Formula & Symmetry & observed & Theory & Remark & Formation energy from the elements [eV atom⁻¹] \\
\hline
Ta$_2$ScLuO$_8$ & P2 & - & DFT (PBE) & - & -3.21 \\
CrSmGe$_3$ & P6$_3$/mmc & - & DFT (PBEsol) & - & -0.45 \\
BeKSb & P6$_3$/mmc & - & LAK & - & -0.30 \\
Ti$_2$ZrPb$_3$O$_9$ & P4mm & - & r2SCAN meta-GGA & doubtful: it includes the strain energy of another functional's geometry & -2.63 \\
Hf$_2$As$_2$S & P$\bar{3}$m1 & - & PET-OMAD-S+D3(BJ) (machine-learned potential) & doubtful: it relaxed to a cell whose proportions differ from the given one's by over 8% & -0.86 \\
Al$_5$Ni & C2/m & - & DFT-LDA & doubtful: it includes the strain energy of another functional's geometry & -0.15 \\
La3InB & Pm-3m & - & DFT (PBEsol) & doubtful: it includes the strain energy of another functional's geometry & -0.14 \\
Al$_2$ScAs$_3$ & P$\bar{6}$m2 & - & DFT (PBEsol) & - & -0.58 \\
CdBeSi$_2$P$_4$ & I$\bar{4}$ & - & DFT (PBE) & - & -0.26 \\
antifluorite Mg$_2$Ge & Fm$\bar{3}$m & formation enthalpy = -115.2 kJ/mol (cubic, 298 K) & vdW-DF2 & - & -0.30 \\
WV & I4$_1$/amd & - & DFT (PBE) & doubtful: it includes the strain energy of another functional's geometry & -0.05 \\
Y$_2$O$_3$ & R$\bar{3}$c & Y2O3 (Ia-3): formation enthalpy = -1905.3 kJ/mol (298 K) & r2SCAN meta-GGA & - & -3.89 \\